Simulation summary

When RuPdGa2 (110) (space group P4/mmm) (8.6 Å film) is calculated with HSEsol, the density of states within about 0.2 eV of the Fermi level is 0.281 states/eV per atom.
When the (001) surface of Ti5C4O (space group Immm) (15.2 Å film) is calculated with GGA-PBEsol, the density of states within about 0.2 eV of the Fermi level is 0.274 states/eV per atom.